Computed values

| compound | system | functional | work function [eV] |
|---|---|---|---|
| L12 TiRh3 | (2 2 1) slab | r2SCAN | 4.4 |